Computed values

wurtzite AlN with Si on 8.33% of the cation sites and C on 8.33% of the anion sites, fully relaxed, single Al44Si4C4N44 SQS by LDA => v_L along c at constant D 10.98 km/s
clean (001)-oriented C54 TiSi2 surface, Cl atom (bonded to Mo, and to Ti of the surface; one of 2 alike) of intact adsorbed MoO2Cl2, coverage = 0.64/nm2 by RPBE ΔSCF on r²SCAN+rVV10 geometries (remark: its lab check passed, but had no case like this; the thin slab distorts; the surface is metastable, as it has a lower form; partly dissociated, with a bond stretched by over 18%; at best metastable, as a reacted form is lower) => Cl 2p3/2 core-electron binding energy (CEBE) from E_F on a scale anchored to one measured line 198.62 eV
H-terminated Si(111) with one H per top-layer Si atom, etch step I(g) → I (on the site's own Ge), with the surface's Ge-I parted (the first reaction of I• near the Ge-Si back bond of (*Si)GeI3), in-plane supercell area: 1.15 nm2 by transition-state theory on RPBE//r²SCAN+rVV10 (remark: r2SCAN+rVV10 missed its lab check on barriers; a barrierless path may exist; another bond may react more easily; semilocal DFT tends to lower or remove radicals' barriers; without the halogen atom's spin-orbit coupling) => log10 r (r in s⁻¹ per free site) from the gas phase at 1 Torr, 25 °C -6.0, log10 r (r in s⁻¹ per free site) from the gas phase at 1 Torr, 250 °C -1.7, log10 r (r in s⁻¹ per free site) from the gas phase at 1 Torr, 600 °C 0.6
a-SiO2 with a surface OH coverage of 4.1 per nm², tetrakis(dimethylamido)hafnium adsorbed on a full inhibitor layer of acetic acid (bound by AcOH + OH* → C2H3O2* + H2O; 3.4 per nm²), in-plane cell area 1.45 nm², pressure of the gas 10 Pa by transition-state theory on rev-vdW-DF2//r²SCAN+rVV10 (remark: not checked against measurements; one patch of a glass that a learned potential made; the slab has a lower form; with estimated vibrations) => log10 of the equilibrium fractional coverage of the molecular (non-dissociated) precursor state at 250 °C, ignoring its reactions -11.3
2H-MoSe2 (P63/mmc) with 12.5% of the Mo atoms replaced by Re (2.0×10²¹ cm⁻³), bulk layered compound, periodic impurities in the neutral charge state, lattice vectors from r2SCAN+rVV10 before doping, SOC off by TASK on r²SCAN+rVV10 geometries (remark: the same calculation in HSE06 missed its lab check; the sampled k-points may miss some valleys) => m*_opt (undoped host + jellium, same electron concentration) 0.848 m_e, unscreened plasma energy E_p of the undoped host with an equal conduction-electron density on a uniform positive background 1.81 eV
a-InGaZnO4 (cooling rate 3 K/ps), O atom (neighbours Zn at 2.06 Å (which has 4 O), In at 2.11 Å (6 O), In at 2.23 Å (6 O), In at 2.29 Å (6 O)), non-defective cell, melt-quench realization 8 by r²SCAN ΔSCF (remark: not checked against measurements; a learned potential made the glass) => O 1s chemical shift in binding energy, referenced to the average of all O sites in the defect-free film -0.43 eV
a-Al2O3/ZnO(11-20), O atom (bonded to 3 Al at 1.79 to 2.09 Å and 1 Zn at 2.10 Å; 0.7 Å into the amorphous Al2O3 from the interface) in a stack by HSE06 ΔSCF (remark: atoms' shifts narrowly missed their lab check; one small model of the interface; includes this model's interface dipole) => O 1s binding energy shift relative to the average inside the ZnO layer 0.88 eV
gaseous Ru(CO)4(NH3), name: amminetetracarbonylruthenium by binary-encounter-Bethe (BEB) theory on Hartree-Fock orbitals with an ωB97M-V threshold (remark: not checked against measurements; Hartree-Fock's electronic state may differ from DFT's) => total ionization cross section at an incident electron energy of 50 eV 16.5 Å², total ionization cross section at an incident electron energy of 70 eV 18.3 Å², total ionization cross section at an incident electron energy of 100 eV 18.6 Å², total ionization cross section at an incident electron energy of 200 eV 15.8 Å², total ionization cross section at an incident electron energy of 500 eV 9.77 Å², total ionization cross section at an incident electron energy of 1000 eV 6.06 Å²
an O vacancy with added 2 H near the interface of amorphous HfO2 on amorphous In2O3, 2.4 Å into the amorphous In2O3 from interface 1 by r²SCAN (remark: one site in one model; the passivant doesn't stay bonded at the defect; this method missed its lab check) => O-H bond distance, charge state +4 0.988 Å, ν̃_harm(O-H), charge state +4 3271 cm⁻¹, anharmonic O–H stretching frequency, charge state +4 2950 cm⁻¹, harmonic O-D stretch wavenumber at charge state +4 2381 cm⁻¹, anharmonic stretch wavenumber of the O-D bond, charge +4 2214 cm⁻¹
the gas-phase reaction SiH3(OMe) → SiH2 + MeOH by CCSD(T)//PBE0-D3(BJ) (remark: not checked against measurements) => ΔH‡ (298 K), one step 320.1 kJ/mol
SiH2(NEt2)2 adsorbed on hydroxylated α-Al2O3(0001), with 15.3 bridging OH per nm², associative (non-dissociative) adsorption at 0.73 nm⁻² by r²SCAN+rVV10 => closest nonbonded contact between adsorbate C and surface H 2.51 Å
4H-SiC (P63mc), Ta on Si's site, in its lowest form at each charge by HSE (remark: a charge isn't stable at this strain; not checked against measurements) => Fermi level above E_V at which the stable charge state changes between 0 and -1, with -2% biaxial strain in the (001) plane 3.111 eV, defect level E(0/-1) − E_v in the most stable orientation, uniaxially stressed along [100] to -1% strain 3.071 eV
a-In–Ga–Zn–O with cation ratio In:Ga:Zn = 3:2:1, O atom (bonded to 3 In and 1 Ga; 3.33 Å from the defect) at an O vacancy holding one H (charge -1; as H on metal; the missing O was bonded to 2 In and 2 Ga; nearest metals In at 2.0 Å, In at 2.3 Å, Ga at 2.3 Å, Ga at 2.3 Å and In at 2.9 Å) by LAK on r²SCAN geometries (remark: such values missed their lab check; a learned potential made the glass; it may ionize in a larger cell; metals trap two of the electrons, and in HSE06 such forms are almost never as stable as charge +1) => ¹⁷O C_Q 1.19 MHz
Al(100) + 18.9 O/nm² (adsorbed on the bare surface), reaction H2O(g) → O(surface) + H2(g), in-plane supercell area: 1.27 nm2 by rev-vdW-DF2//r²SCAN+rVV10 (remark: r2SCAN+rVV10 missed its lab check; a rebuilt layer, which a real surface needn't reach) => cumulative average reaction energy up to this coverage, starting from zero -2.54 eV
a 4-atom Rh cluster on bare wurtzite ZnO(10-10), lowest form found, unreacted with the surface by r²SCAN+rVV10 (remark: this method missed its lab check; rests on an intact structure that is metastable against reacting with the surface; its magnetic state differs between methods) => energy to split into supported clusters of 2 and 2 atoms 1.82 eV
the gas-phase dissociative ionization e⁻ + SiFCl2Br → SiFClBr⁺ + Cl + 2 e⁻ by ωB97M-V//ωB97X-D3(BJ) (remark: not checked against measurements) => thermodynamic threshold energy at 0 K 12.74 eV
a-In–Ga–Zn–O with cation ratio In:Ga:Zn = 2:1:1, O atom (bonded to 2 Ga and 2 Zn at 1.85 to 2.12 Å), non-defective cell, melt-quench realization 7 by LAK on r²SCAN geometries (remark: such values missed their lab check; a learned potential made the glass) => ¹⁷O C_Q -3.07 MHz
1,2,4-triazole adsorbed on hydroxylated monoclinic HfO2(-111), with 2.3 terminal OH and 2.3 bridging OH per nm², associative (non-dissociative) adsorption at 0.76 nm⁻² by r²SCAN+rVV10 (remark: not checked against measurements) => binding energy to the surface (negative if bound) -1.66 eV
Cr + Xe system (two neutral atoms in free space), lowest state found, E_int/V_nn, with V_nn the nuclear repulsion energy by scalar-relativistic r²SCAN (remark: not checked against measurements) => screening function at r = 2.2 Å 0.000233, screening function at r = 2.4 Å 0.000117, screening function at r = 2.6 Å 5.72e-05, screening function at r = 2.8 Å 2.71e-05, screening function at r = 3 Å 1.15e-05, screening function at r = 3.25 Å 1.93e-06
a-InZnO (In:Zn = 2:1), O atom (bonded to 4 In; 3.88 Å from the defect) at an O vacancy holding two H (charge +2; as one H on metal and a hydroxyl; the missing O was bonded to 2 In and 2 Zn; nearest metals In at 2.0 Å, Zn at 2.1 Å, In at 2.7 Å, Zn at 3.3 Å and Zn at 3.4 Å) by HSE06 on r²SCAN geometries (remark: such values missed their lab check; a learned potential made the glass; the sign means little, as η is near 1) => ¹⁷O C_Q -2.24 MHz
the gas-phase oxidative addition CoCl2 + HCl → CoHCl3 by ωB97X-D3(BJ) (remark: spin-contaminated; a species has a lower, rearranged form) => r_Cl–H (broken bond, product geometry) 2.60 Å, Mayer bond order (MBO) of the cleaved Cl–H bond in the product 0.04, Co–Cl internuclear separation for the product's new bond 2.06 Å, Mayer bond order (MBO) of the newly formed Co–Cl bond in the product 1.09, Co–H internuclear separation for the product's new bond 1.41 Å, Mayer bond order (MBO) of the newly formed Co–H bond in the product 0.85
(0001) surface of graphite, one impact of a neutral 36 eV Ar atom, projectile launched perpendicular to the surface, aimed to miss one top-layer carbon atom by 0.08 Å and another by 1.36 Å, 0 K target, depths taken from the highest host atom, negative above it by r²SCAN molecular dynamics (remark: one trajectory, not a mean) => potential energy change at 65.7 fs 19.35 eV, potential energy change at 78.4 fs 15.56 eV, potential energy change at 88 fs 13.14 eV, potential energy change at 97.8 fs 15.98 eV, potential energy change at 139.9 fs 12.78 eV
β-Si3N4 (0001) facet functionalized with NH2 at 6.0/nm² and NH at 6.0/nm², Ti atom (in C6H18N3Ti; bonded to 3 N, and to N of the surface) of the adsorbed product of the step N-H* + Ti(NMe2)4 → N-Ti(NMe2)3* + HNMe2, coverage = 0.67/nm2 by PBEsol ΔSCF on r²SCAN+rVV10 geometries (remark: its lab check passed, but had no case like this; its calibration, in a metal, may not carry over; the product may have lower forms; less sure, as electrons probably drifted into a level that the hole pulls down; less sure for a transition metal in a compound) => Ti 2p3/2 XPS peak position on a binding-energy scale zeroed at the adsorbate-free surface's vacuum level and calibrated with one measured line 459.69 eV
grain boundary self-diffusion along the (11-23)[1-100] symmetric tilt boundary in hcp Ru by r²SCAN (remark: this method missed its lab check) => Arrhenius activation energy for diffusion along [1-100], including any point-defect formation term 2.45 eV, Arrhenius activation energy for diffusion along [11-2-2], including any point-defect formation term 2.45 eV, minimum activation energy over directions, referenced to bulk diffusion -2.82 eV
freestanding (001)-oriented rutile TiO2 (P42/mnm) film 10 cation layers thick, 2×2 supercell, 12 H2O adsorbed on each surface per 84 Å² cell by r²SCAN+rVV10 (remark: not checked against measurements; some molecules are loosely bound and turn easily; sensitive to the arrangement of H) => ECoN in cation layer 1 (numbered from the side with the higher vacuum level) 5.5, ECoN in cation layer 2 (numbered from the side with the higher vacuum level) 5.8, ECoN in cation layer 3 (numbered from the side with the higher vacuum level) 5.9, ECoN in cation layer 4 (numbered from the side with the higher vacuum level) 6.0, ECoN in cation layer 5 (numbered from the side with the higher vacuum level) 6.0, ECoN in cation layer 6 (numbered from the side with the higher vacuum level) 6.0
gaseous RuO2Br2, name: dibromodioxoruthenium by ωB97M-V//ωB97X-D3(BJ) => O 2p character of the excess-electron orbital in the relaxed anion 47 %, Ru 4d character of the excess-electron orbital in the relaxed anion 46 %, Br 4p character of the excess-electron orbital in the relaxed anion 5 %, r.m.s. radius of the attached electron's orbital in the geometry-optimised anion 1.5 Å
[Ti(C3H2O4)(OH)3(H2O)]− in water, distorted octahedral, singlet, ligand bound by 2 carboxyl O; ligand, in any protonation state: malonate by ωB97M-V/SMD//B3LYP-D4 with no outer waters => minimum Wiberg bond order between Ti and a carboxyl O of the ligand 0.42, maximum Ti–O(carboxyl) Wiberg bond index (WBI) 0.46, lowest Ti–OH Wiberg bond index 0.91, Ti–OH Wiberg bond order (highest value) 0.95, Ti–OH2 Wiberg bond index 0.21
reaction Al(CH3CH(CH2)CH3)2(Cp)* → Al(CH3CH(CH2)CH3)2* + (Cp)* on Al-terminated Al3Ta(110) by rev-vdW-DF2 (remark: this method missed its lab check; the barrier may be too low, as DFT didn't follow the whole path) => barrier height from the adsorbed reactant to the transition state 0.14 eV, transition-state energy relative to the gas-phase reactant -0.96 eV
a-InGaO (In:Ga = 1:1), O atom (bonded to 2 In and 2 Ga; 2.73 Å from the defect) at an O vacancy holding one H (charge +1; as H on metal; the missing O was bonded to 1 In and 2 Ga; nearest metals Ga at 1.8 Å, Ga at 2.2 Å, In at 2.5 Å, Ga at 2.8 Å and In at 3.6 Å) by LAK on r²SCAN geometries (remark: such values missed their lab check; a learned potential made the glass) => ¹⁷O C_Q -2.89 MHz
atomic H adsorbed on Si-terminated tetragonal MoSi2(112) precovered with 7.3 H per nm², periodic surface cell of 1.24 square nanometres by optB88-vdW//rev-vdW-DF2 (remark: the same calculation in rev-vdW-DF2 missed its lab check on clean surfaces) => formation energy w.r.t. H2 gas -0.24 eV, ΔΔE_ads vs. clean surface (positive = weaker binding) 0.29 eV
the gas-phase ligand exchange RuF5 + SiH2Cl2 → RuHF4 + SiHCl2F by r²SCAN-D4//ωB97X-D3(BJ) (remark: not checked against measurements) => enthalpy change of the reaction at 298 K -207.4 kJ/mol
N2* → 2 N* on Si-terminated tetragonal WSi2(112) by optB88-vdW//rev-vdW-DF2 (remark: the same calculation in rev-vdW-DF2 missed its lab check; the surface itself rearranges) => barrier height from the adsorbed reactant to the transition state 1.06 eV, transition-state energy relative to the gas-phase reactant 0.89 eV